Computed values

We ran rev-vdW-DF2 on the band of the Ge-H stretch of GeH bonded to Ge and two Si (one mode per cell) at the reacting site after the step SnH4(g) → SnH3* + H* (at the two atoms of one dimer (bare Ge and bare Ge)) on otherwise H-covered Si(001)-2×1 (2.4 nm² cell) (remark: the product may have lower forms) and found that its average bond length for the stretching mode is 1.554 angstrom.

We ran GGA-PBEsol on the band of the Si-O stretch of O bonded to Hf and Si (one mode per cell) at the reacting site before the step O-H* + O-Hf(NEtMe)3* → (O)2Hf(NEtMe)2* + HNEtMe (earlier: Hf(NEtMe)4 binds at O-H and loses NEtMe as HNEtMe) on amorphous SiO2 with 4.1 OH per nm² (1.5 nm² cell) (remark: one small patch, and a learned potential made the glass) and found that its average bond length for the stretching mode is 1.626 angstrom.